{"compound": "cubic Cr3Si", "space_group": "Pm-3n, #223", "method": "MS1", "D(E) averaged from about 0.4 eV below to about 0.4 eV above EF [states/eV per atom]": 0.640}
{"compound": "orthorhombic ordered Hf0.25Ti0.75Ge", "space_group": "Pmmm, #47", "system": "neutral Hf on the Ti site (next to 8 Ge and 4 Ti), 32-atom cell", "method": "DFT-PBEsol", "D(E) averaged from about 0.4 eV below to about 0.4 eV above EF [states/eV per atom]": 0.576}